Ga₃LiNi₈O₁₆(001) surface [No. 6]; r2SCAN; energy of adsorption of OH (r²SCAN meta-GGA): 1.02 eV; energy of adsorption of OOH (r²SCAN meta-GGA): 3.95 eV; r2SCAN adsorption energy difference (OH minus OOH): -2.93 eV
Br₃Cs₄Hg(104) surface [No. 123]; r2SCAN; energy of adsorption of OH (r²SCAN meta-GGA): -1.21 eV
Cu₆Ga₃S₄Sc₂Si₂₅Zr₁₇(001) surface [No. 38], slab: large; r2SCAN; energy of adsorption of OH (r²SCAN meta-GGA): -1.49 eV; energy of adsorption of H₂O (r²SCAN meta-GGA): -0.72 eV; r2SCAN adsorption energy difference (OH minus H₂O): -0.77 eV
CuNi₂Se₆(001) surface [No. 61], slab: large; r2SCAN; energy of adsorption of OH (r²SCAN meta-GGA): 0.85 eV; energy of adsorption of COOH (r²SCAN meta-GGA): -0.28 eV; r2SCAN adsorption energy difference (OH minus COOH): 1.13 eV
Si₆Ta₂Ti [No. 21], slab: large; r2SCAN; energy of adsorption of OH (r²SCAN meta-GGA): -1.62 eV
Mg₃Sc₂Sn₃(10-12) surface [No. 193], slab: large; r2SCAN; energy of adsorption of OH (r²SCAN meta-GGA): -2.07 eV
Mg2Cu [Fddd], slab: large; r2SCAN (remark: −1.92 eV and −1.51 eV on other faces); energy of adsorption of OH (r²SCAN meta-GGA): -1.91 eV
GeRhRuTe₃(001) surface [No. 4], slab: large; r2SCAN; energy of adsorption of OH (r²SCAN meta-GGA): 0.59 eV; energy of adsorption of OOH (r²SCAN meta-GGA): 3.79 eV; r2SCAN adsorption energy difference (OH minus OOH): -3.2 eV